Simulation summary

Calculations on Mg5Pt2 [Ibam] with DFT-r2SCAN yield an ε″ (interband, 0.5 eV) of 76, an ε″ (interband, 0.75 eV) of 35, an ε″ (interband, 1 eV) of 27, an ε″ (interband, 1.25 eV) of 20, an ε″ (interband, 1.5 eV) of 22 and an ε″ (interband, 2 eV) of 11. With DFT-r2SCAN, we obtain for Au2Ni6NS [No. 166] an ε″ (interband, 3 eV) of 12 and an ε″ (interband, 5 eV) of 9.0. Calculations on Mo6W3V2Ta [No. 65] with DFT-r2SCAN yield an ε″ (interband, 0.5 eV) of 66, an ε″ (interband, 0.75 eV) of 45, an ε″ (interband, 1 eV) of 38, an ε″ (interband, 1.25 eV) of 36, an ε″ (interband, 1.5 eV) of 34 and an ε″ (interband, 2 eV) of 26. Calculations on Sc3NiPd2Sn3 [P-62m] with DFT-r2SCAN yield an ε″ (interband, 0.5 eV) of 5.3, an ε″ (interband, 0.75 eV) of 13, an ε″ (interband, 1 eV) of 33, an ε″ (interband, 1.25 eV) of 32, an ε″ (interband, 1.5 eV) of 28 and an ε″ (interband, 2 eV) of 21. With DFT-r2SCAN, we obtain for Sn3InPt12 [No. 123] an ε″ (interband, 3 eV) of 17 and an ε″ (interband, 5 eV) of 7.6. With DFT-r2SCAN, we obtain for Ir2MgY2 [No. 15] an ε″ (interband, 3 eV) of 15 and an ε″ (interband, 5 eV) of 7.1. Calculations on RhVNbTa [No. 99] with DFT-r2SCAN yield an ε″ (interband, 0.5 eV) of 75, an ε″ (interband, 0.75 eV) of 70, an ε″ (interband, 1 eV) of 57, an ε″ (interband, 1.25 eV) of 51, an ε″ (interband, 1.5 eV) of 39 and an ε″ (interband, 2 eV) of 30. Calculations on Co12Yb2P7 [No. 174] with DFT-r2SCAN yield an ε″ (interband, 0.5 eV) of 54, an ε″ (interband, 0.75 eV) of 38, an ε″ (interband, 1 eV) of 34, an ε″ (interband, 1.25 eV) of 30, an ε″ (interband, 1.5 eV) of 27 and an ε″ (interband, 2 eV) of 22. With DFT-r2SCAN, we obtain for Al2InPd5Ca2 [No. 127] an ε″ (interband, 3 eV) of 5.6 and an ε″ (interband, 5 eV) of 5.6. Calculations on Ni21Sb2P6 [No. 225] with DFT-r2SCAN yield an ε″ (interband, 3 eV) of 14 and an ε″ (interband, 5 eV) of 6.8. With DFT-r2SCAN, we obtain for Pt2PdY [No. 123] an ε″ (interband, 0.5 eV) of 16, an ε″ (interband, 0.75 eV) of 11, an ε″ (interband, 1 eV) of 9.9, an ε″ (interband, 1.25 eV) of 12, an ε″ (interband, 1.5 eV) of 17 and an ε″ (interband, 2 eV) of 28. With DFT-r2SCAN, we obtain for Heusler AlZrNi2 an ε″ (interband, 0.5 eV) of 58, an ε″ (interband, 0.75 eV) of 42, an ε″ (interband, 1 eV) of 19, an ε″ (interband, 1.25 eV) of 10, an ε″ (interband, 1.5 eV) of 8.7 and an ε″ (interband, 2 eV) of 14.